r²SCAN gives the Mn-C pair (Mn on Co's site and interstitial C) in Co in Fm-3m (108-site supercell, 3.96 Å apart, sharing 1 host neighbour, C beside 6 Co, antiparallel moments) a minimum C-Co distance of 1.86 angstrom.